Simulation summary

| formula | symmetry | method | result |
|---|---|---|---|
| Sc3Pt2In3 | P-62m, hexagonal | DFT (r2SCAN) | Drude plasma frequency calculated with r2SCAN 4.24 eV; 300 K resistivity of 8-nm-wide square nanowires calculated with the r²SCAN functional 19.6 μΩ-cm; r2SCAN electron-phonon resistivity at 77 K in the Ziman approximation 5.37 μΩ-cm; Drude relaxation time at 300 K (r2SCAN) 9.1 fs; temperature coefficient of the phonon-limited resistivity at 300 K in r2SCAN 0.355 % per K; ratio of the largest to the smallest principal resistivity 3.07 |
| rock-salt ZrC | Fm-3m, cubic | DFT (r2SCAN) | Drude plasma frequency calculated with r2SCAN 3.22 eV; r2SCAN electron-phonon resistivity at 77 K in the Ziman approximation 0.92 μΩ-cm; Drude relaxation time at 300 K (r2SCAN) 25.9 fs; temperature coefficient of the phonon-limited resistivity at 300 K in r2SCAN 0.505 % per K; maximum-to-minimum directional resistivity ratio from the r²SCAN functional 1.00; ρ_ph(300 K) along the best-conducting direction (r2SCAN) 18.17 μΩ-cm |
| ZrTa3C4 | I4/mmm, tetragonal | the bands' velocities (r2SCAN, with PBEsol's spin-orbit correction) | Drude plasma frequency calculated with r2SCAN 6.96 eV |
| HfVSi | P4/nmm | DFT (r2SCAN) | Drude plasma frequency calculated with r2SCAN 3.85 eV; 300 K resistivity of 8-nm-wide square nanowires calculated with the r²SCAN functional 30.1 μΩ-cm; r2SCAN electron-phonon resistivity at 77 K in the Ziman approximation 1.52 μΩ-cm; Drude relaxation time at 300 K (r2SCAN) 21.7 fs; temperature coefficient of the phonon-limited resistivity at 300 K in r2SCAN 0.402 % per K; ratio of the largest to the smallest principal resistivity 2.29 |
| Ti5Al2C3 MAX phase | - | DFT (r2SCAN) | Drude plasma frequency calculated with r2SCAN 3.45 eV; 300 K resistivity of 8-nm-wide square nanowires calculated with the r²SCAN functional 20.0 μΩ-cm; r2SCAN electron-phonon resistivity at 77 K in the Ziman approximation 0.94 μΩ-cm; Drude relaxation time at 300 K (r2SCAN) 26.3 fs; temperature coefficient of the phonon-limited resistivity at 300 K in r2SCAN 0.452 % per K; maximum-to-minimum directional resistivity ratio from the r²SCAN functional 7.09 |
| NdMg5Sb4 | P-3m1, trigonal | DFT (r2SCAN) | Drude plasma frequency calculated with r2SCAN 2.67 eV; 300 K resistivity of 8-nm-wide square nanowires calculated with the r²SCAN functional 63.7 μΩ-cm; r2SCAN electron-phonon resistivity at 77 K in the Ziman approximation 12.13 μΩ-cm; Drude relaxation time at 300 K (r2SCAN) 11.8 fs; temperature coefficient of the phonon-limited resistivity at 300 K in r2SCAN 0.346 % per K; maximum-to-minimum directional resistivity ratio from the r²SCAN functional 11.48 |
| NdTh | R-3m, rhombohedral | DFT (r2SCAN) | Drude plasma frequency calculated with r2SCAN 5.28 eV; 300 K resistivity of 8-nm-wide square nanowires calculated with the r²SCAN functional 55.9 μΩ-cm; r2SCAN electron-phonon resistivity at 77 K in the Ziman approximation 12.14 μΩ-cm; Drude relaxation time at 300 K (r2SCAN) 3.3 fs; temperature coefficient of the phonon-limited resistivity at 300 K in r2SCAN 0.339 % per K; ratio of the largest to the smallest principal resistivity 1.47 |
| Lu3HfAs4 | Cmmm, orthorhombic | the bands' velocities (r2SCAN, with PBEsol's spin-orbit correction) | Drude plasma frequency calculated with r2SCAN 4.14 eV |
| Zr8C4O3 | C2/m, monoclinic | DFT (r2SCAN) | Drude plasma frequency calculated with r2SCAN 3.31 eV; 300 K resistivity of 8-nm-wide square nanowires calculated with the r²SCAN functional 64.8 μΩ-cm; r2SCAN electron-phonon resistivity at 77 K in the Ziman approximation 4.05 μΩ-cm; Drude relaxation time at 300 K (r2SCAN) 9.3 fs; phonon-limited (1/ρ)(dρ/dT) at T = 300 K 0.434 % per K; maximum-to-minimum directional resistivity ratio from the r²SCAN functional 1.76 |
| Sc12Ni5Al | Immm, orthorhombic | DFT (r2SCAN) | Drude plasma frequency calculated with r2SCAN 1.90 eV; 300 K resistivity of 8-nm-wide square nanowires calculated with the r²SCAN functional 143.3 μΩ-cm; phonon-limited electrical resistivity at 77 K from the Ziman formula 33.87 μΩ-cm; Drude relaxation time at 300 K (r2SCAN) 7.0 fs; temperature coefficient of the phonon-limited resistivity at 300 K in r2SCAN 0.356 % per K; maximum-to-minimum directional resistivity ratio from the r²SCAN functional 2.46 |